First-principles data

1. gas-phase dissociative ionization e⁻ + YH(vinyl)2 → Y(vinyl)2 + H⁺ + 2 e⁻: r²SCAN-D4//ωB97X-D3(BJ) (remark: not checked against measurements) thermochemical threshold E<sub>th</sub>(0 K) 16.62 eV
2. the gas-phase dissociative electron attachment e⁻ + LuMe3 → LuMe2⁻ + CH3: PBE0-D3(BJ)//ωB97X-D3(BJ) (remark: not checked against measurements) thermochemical threshold E<sub>th</sub>(0 K) 1.84 eV
3. gas-phase dissociative ionization e⁻ + IrMe(CO)2 → Ir(CO)2 + CH3⁺ + 2 e⁻: B2GP-PLYP-D3(BJ)//ωB97X-D3(BJ) (remark: not checked against measurements) thermochemical threshold E<sub>th</sub>(0 K) 12.17 eV
4. gas-phase dissociative electron attachment e⁻ + AlH(SMe) → Al(SMe) + H⁻: B2GP-PLYP-D3(BJ)//ωB97X-D3(BJ) (remark: not checked against measurements) thermochemical threshold E<sub>th</sub>(0 K) 1.26 eV
5. gas-phase dissociative electron attachment e⁻ + GaH3(PMe3) → GaH3⁻ + PMe3: ωB97M-V//ωB97X-D3(BJ) (remark: not checked against measurements) thermochemical threshold E<sub>th</sub>(0 K) 0.71 eV
6. HfCl<sub>2</sub>(OCH<sub>2</sub>CF<sub>3</sub>) + Cl⁺ + 2e⁻ channel in the electron ionization of gas-phase HfCl<sub>3</sub>(OCH<sub>2</sub>CF<sub>3</sub>): PBE0-D3(BJ)//ωB97X-D3(BJ) (remark: not checked against measurements) thermochemical threshold E<sub>th</sub>(0 K) 18.19 eV
7. gas-phase dissociative electron attachment e⁻ + Zr(NH2)2(NMe2)2 → Zr(NH2)(NMe2)2 + NH2⁻: PBE0-D3(BJ)//ωB97X-D3(BJ) (remark: not checked against measurements) thermochemical threshold E<sub>th</sub>(0 K) 3.55 eV
8. dissociative attachment process e + HCS → S + CH⁻ in the gas phase: ωB97M-V//ωB97X-D3(BJ) (remark: not checked against measurements) thermochemical threshold E<sub>th</sub>(0 K) 4.80 eV
9. the gas-phase dissociative electron attachment e⁻ + InClBr2 → InBr2 + Cl⁻: ωB97M-V//ωB97X-D3(BJ) (remark: not checked against measurements) thermochemical threshold E<sub>th</sub>(0 K) 0.08 eV
10. gas-phase dissociative ionization e⁻ + MgCp2 → MgCp⁺ + Cp + 2 e⁻: B2GP-PLYP-D3(BJ)//ωB97X-D3(BJ) (remark: not checked against measurements) thermochemical threshold E<sub>th</sub>(0 K) 10.06 eV
11. gas-phase dissociative electron attachment e⁻ + Mo(NtBu)(OH) → Mo(NtBu) + OH⁻: PBE0-D3(BJ)//ωB97X-D3(BJ) (remark: not checked against measurements; a ground state's spin is unsure) thermochemical threshold E<sub>th</sub>(0 K) 3.63 eV
12. gas-phase ion-pair formation e⁻ + AlH2Me → AlH2⁺ + CH3⁻ + e⁻: ωB97M-V//ωB97X-D3(BJ) (remark: not checked against measurements) thermochemical threshold E<sub>th</sub>(0 K) 10.50 eV
13. dissociative electron attachment to gas-phase OsOF yielding F⁻ and OsO: PBE0-D3(BJ)//ωB97X-D3(BJ) (remark: not checked against measurements; a ground state's spin is unsure; lacks the spin-orbit correction) thermochemical threshold E<sub>th</sub>(0 K) 2.29 eV
14. the gas-phase dissociative ionization e⁻ + Ir(C2H4) → Ir + C2H4⁺ + 2 e⁻: B2GP-PLYP-D3(BJ)//ωB97X-D3(BJ) (remark: not checked against measurements; includes a large, rough spin-orbit shift) thermochemical threshold E<sub>th</sub>(0 K) 12.44 eV
15. e + CF<sub>3</sub>OCH<sub>3</sub> → F + CH<sub>3</sub>OCF<sub>2</sub>+ + 2e (dissociative ionization, gas phase), parent molecule: methyl trifluoromethyl ether: CCSD(T)//ωB97X-D3(BJ) thermochemical threshold E<sub>th</sub>(0 K) 12.68 eV
16. dissociative attachment process e + CBr<sub>3</sub>I → Br + CBr<sub>2</sub>I⁻ in the gas phase: ωB97M-V//ωB97X-D3(BJ) (remark: not checked against measurements) thermochemical threshold E<sub>th</sub>(0 K) -0.12 eV
17. gas-phase dissociative ionization e⁻ + HfMe(NMe2) → HfMe + NMe2⁺ + 2 e⁻: r²SCAN-D4//ωB97X-D3(BJ) (remark: not checked against measurements; the spin-orbit correction may lower a closed shell slightly too much; a ground state's spin is unsure; the ion is taken intact, though it has a lower isomer) thermochemical threshold E<sub>th</sub>(0 K) 12.51 eV
18. the gas-phase ion-pair formation e⁻ + HfCl2(OMe) → HfCl2⁻ + OCH3⁺ (rearranged) + e⁻: r²SCAN-D4//ωB97X-D3(BJ) (remark: not checked against measurements) thermochemical threshold E<sub>th</sub>(0 K) 11.51 eV
19. the gas-phase dissociative ionization e⁻ + Cu(O2CH) → Cu + O2CH⁺ (rearranged) + 2 e⁻: ωB97M-V//ωB97X-D3(BJ) (remark: not checked against measurements) thermochemical threshold E<sub>th</sub>(0 K) 11.13 eV
20. gas-phase dissociative electron attachment e⁻ + Al(acac)3 → Al(acac)2 + acac⁻, acac: acetylacetonato: B2GP-PLYP-D3(BJ)//ωB97X-D3(BJ) (remark: not checked against measurements) thermochemical threshold E<sub>th</sub>(0 K) 1.90 eV
21. the gas-phase dissociative ionization e⁻ + HMe-amd → CH3NCCH3⁺ + NHMe + 2 e⁻, parent molecule: N,N'-dimethylacetamidine: ωB97M-V//ωB97X-D3(BJ) thermochemical threshold E<sub>th</sub>(0 K) 9.45 eV
22. gas-phase dissociative ionization e⁻ + Ta(NEt)H3 → Ta(NEt)H2⁺ + H + 2 e⁻: ωB97M-V//ωB97X-D3(BJ) (remark: not checked against measurements) thermochemical threshold E<sub>th</sub>(0 K) 10.48 eV
23. gas-phase dissociative ionization e⁻ + HfCpMe → HfCp + CH3⁺ + 2 e⁻: r²SCAN-D4//ωB97X-D3(BJ) (remark: not checked against measurements) thermochemical threshold E<sub>th</sub>(0 K) 13.15 eV
24. e + C<sub>2</sub>F<sub>5</sub>Cl → F + CF<sub>3</sub>CFCl+ + 2e (dissociative ionization, gas phase), parent molecule: chloropentafluoroethane: B2GP-PLYP-D3(BJ)//ωB97X-D3(BJ) (remark: this method's mean absolute error is over its lab check's limit) thermochemical threshold E<sub>th</sub>(0 K) 13.80 eV
25. the gas-phase dissociative ionization e⁻ + MgH(NMe2) → MgH + NMe2⁺ + 2 e⁻: B2GP-PLYP-D3(BJ)//ωB97X-D3(BJ) (remark: not checked against measurements; a ground state's spin is unsure; the ion is taken intact, though it has a lower isomer) thermochemical threshold E<sub>th</sub>(0 K) 11.74 eV
26. neutral loss of CO on electron ionization of gaseous Mo(C<sub>4</sub>H<sub>6</sub>)(CO)<sub>3</sub> (products: Mo(C<sub>4</sub>H<sub>6</sub>)(CO)<sub>2</sub>⁺ + CO + 2 e⁻), ligand: butadiene: ωB97M-V//ωB97X-D3(BJ) (remark: not checked against measurements; far from the other functionals; a ground state's spin is unsure) thermochemical threshold E<sub>th</sub>(0 K) 8.65 eV
27. Ir⁺ production in the gas phase through e⁻ + IrBr → Ir⁺ + Br + 2e⁻: PBE0-D3(BJ)//ωB97X-D3(BJ) (remark: not checked against measurements; includes a large, rough spin-orbit shift; a ground state's spin is unsure) thermochemical threshold E<sub>th</sub>(0 K) 11.89 eV
28. electron-induced ion-pair dissociation of gaseous Co(CO)<sub>3</sub> into CO⁺ and Co(CO)<sub>2</sub>⁻: B2GP-PLYP-D3(BJ)//ωB97X-D3(BJ) (remark: not checked against measurements; spin-contaminated; a ground state's spin is unsure) thermochemical threshold E<sub>th</sub>(0 K) 14.80 eV
29. neutral loss of SH on electron ionization of gaseous MoF<sub>5</sub>(SH) (products: MoF<sub>5</sub>⁺ + SH + 2 e⁻): r²SCAN-D4//ωB97X-D3(BJ) (remark: not checked against measurements) thermochemical threshold E<sub>th</sub>(0 K) 11.34 eV
30. gas-phase dissociative electron attachment e⁻ + AlMe(NiPr2) → AlMe + NiPr2⁻: r²SCAN-D4//ωB97X-D3(BJ) (remark: not checked against measurements) thermochemical threshold E<sub>th</sub>(0 K) 1.76 eV
31. the gas-phase ion-pair formation e⁻ + CuCp(N2) → Cu(N2)⁺ + Cp⁻ + e⁻: r²SCAN-D4//ωB97X-D3(BJ) (remark: not checked against measurements) thermochemical threshold E<sub>th</sub>(0 K) 9.05 eV
32. dissociative attachment process e + SbClBr<sub>2</sub> → Br + SbClBr⁻ in the gas phase: r²SCAN-D4//ωB97X-D3(BJ) (remark: not checked against measurements; a ground state's spin is unsure) thermochemical threshold E<sub>th</sub>(0 K) 0.91 eV